Q: What does r²SCAN-D4/SMD//B3LYP-D4 with 12 explicit outer waters give for the aqueous equilibrium [Ru(NH2OH)(H2O)5]²⁺ + NH2OH ⇌ [Ru(NH2OH)2(H2O)4]²⁺ + H2O (ligand, in any protonation state: hydroxylamine) (remark: the same calculation in ωB97M-V/SMD missed its lab check; the method's mean absolute error on like measurements is 1.9 log units)?
A: The log10 of the binding constant at 25 °C is 9.0.

Task: estimate the PBE0-D3(BJ)/SMD//B3LYP-D4 with no outer waters result for the aqueous-phase conversion of [Ru(H₂O)₆]³⁺ to [Ru(C₆H₅O₃)(H₂O)₄]²⁺ by uptake of C₆H₅O₃⁻ and loss of 2 H₂O (ligand, in any protonation state: maltolate) (remark: the same calculation in ωB97M-V/SMD missed its lab check; the method's mean absolute error on like measurements is 8.8 log units).
Answer: log10 of the binding constant at 25 °C 31.2